Computed values

the loss of Cl⁻ from ClCO on gas-phase electron attachment to leave neutral CO was studied in CCSD(T)//ωB97X-D3(BJ) (remark: not checked against measurements), where its thermodynamic threshold energy at 0 K equals -3.31 eV.
Within r2SCAN+rVV10, a free-standing ZrO₂ slab (parent phase: polar orthorhombic Pca21, orientation: (100), cation layers: 6) (top and bottom surfaces each with 4 adsorbed H₂O per 26 Å² cell, polar direction c) (remark: not checked against measurements; some molecules are loosely bound and turn easily; sensitive to the arrangement of H) is found to have a mean Bader charge of H2O bound to no cations (at the face with the higher vacuum level) of 0.00 e, an average bond distance d_avg on the higher-vacuum-level face for H₂O coordinated by 1 cation of 2.33 Å and an avg. Bader charge of 1-fold cation-coordinated H₂O on the slab face with higher E_vac of 0.00 e.
Within r2SCAN with semicore states, a Ga atom (bonded to 4 O at 1.80 to 1.89 Å) (the 4th highest in coupling of 4 such) in a-In–Ga–Zn–O with cation ratio In:Ga:Zn = 1:3:2 (quenched structure 4, no defects) (remark: such values missed their lab check; a learned potential made the glass) is found to have a C_Q (e²qQ/h) of ⁷¹Ga of -22.1 MHz.
A free-standing 0.64 nm thick (0001) film of hexagonal Ru (P6₃/mmc) (slab of 3 atomic layers, ordered H adlayer (7.9 atoms/nm²) on the top surface) was studied in DFT (r2SCAN) (remark: not checked against measurements), where its adsorption energy per H atom relative to ½ H₂ (negative = bound, no ZPE) equals -0.55 eV.